DFT results

With r²SCAN+D3(BJ), we obtain for a substitutional Nb impurity at the Ti site in trigonal ordered Hf<sub>0.5</sub>Ti<sub>0.5</sub>SeTe [P3m1, no. 156] (substitution level 1/4) a cell parameter a of 3.744 angstrom, a c-axis lattice parameter of 12.92 angstrom, an average nearest-neighbor distance at the 6-coordinate dopant site of 2.714 angstrom and a volumetric strain based on volume per atom of -0.294 %.
With r2SCAN, we obtain for InAl5As6 [P1] a cell parameter a of 4.051 angstrom, a b-axis lattice constant of 6.666 angstrom and a c-axis lattice parameter of 10.73 angstrom.